At the transition-state theory on optB88-vdW//r2SCAN+rVV10 (no better than guessing on published processes) level, the initial uptake of tricarbonyl(2,3-dimethylbutadiene)ruthenium with no inhibitor on Si(100)-(2×1), with one H on each dimer atom versus methylated amorphous SiO2 (a model of SiOCH), with 2.8 Si-CH3 and 1.4 OH per nm² (precursor at 10 Pa) (remark: r2SCAN+rVV10 missed its lab check on sticking probabilities; first steps on ideal surfaces, not a film's selectivity; one patch of a glass that a learned potential made; the limits are for a further step that takes 1 s or no time; the slab may have a lower form; this approach missed its lab check on selectivity; uptake on SiOCH may be too low) shows a lower limit of log₁₀[r_uptake(H-terminated Si)/r_uptake(SiOCH)] at 250 °C of -3.3, a lower limit of log₁₀[r_uptake(H-terminated Si)/r_uptake(SiOCH)] at 350 °C of -2.4, an upper limit of log10 selectivity (ratio of uptake rates) for H-terminated Si over SiOCH at 250 °C of -1.5 and an upper limit of log10 selectivity (ratio of uptake rates) for H-terminated Si over SiOCH at 350 °C of 0.1.